DFT results

| compound | functional | result |
|---|---|---|
| epitaxial Zn strained to the in-plane lattice of Au(111) | r²SCAN+rVV10 | misfit strain εm of the film, referenced to its own hcp (0001) (tensile positive) 11.8 %; pseudomorphic biaxial strain against an fcc (111) layer at unchanged atomic volume (positive if stretched) 6.6 % |
| epitaxial Hf strained to the in-plane lattice of Nb(100) | r²SCAN+rVV10 | pseudomorphic biaxial strain against an fcc (100) layer at unchanged atomic volume (positive if stretched) 4.6 % |
| pseudomorphic Ag overlayer on bare TiN(111)-Ti | r²SCAN+rVV10 | biaxial misfit strain relative to the film's own fcc (111) plane (tensile positive) 3.6 % |
| pseudomorphic Pt on Fe(100) | r²SCAN+rVV10 | biaxial misfit strain relative to the film's own fcc (100) plane (tensile positive) 2.8 % |
| epitaxial Pt strained to the in-plane lattice of Ag(111) | r²SCAN+rVV10 | biaxial misfit strain relative to the film's own fcc (111) plane (tensile positive) 3.9 % |
| pseudomorphic Pt on a MoS2 monolayer | r²SCAN+rVV10 | biaxial misfit strain relative to the film's own fcc (111) plane (tensile positive) 14.3 % |
| epitaxial Pd strained to the in-plane lattice of Ti(0001) | r²SCAN+rVV10 | biaxial misfit strain relative to the film's own fcc (111) plane (tensile positive) 6.4 % |
| coherently strained Ti film on bare TiC(100) | r²SCAN+rVV10 | pseudomorphic biaxial strain against an fcc (100) layer at unchanged atomic volume (positive if stretched) 5.5 % |
| coherently strained Ag film on bare TiC(100) | r²SCAN+rVV10 | biaxial misfit strain relative to the film's own fcc (100) plane (tensile positive) 6.0 % |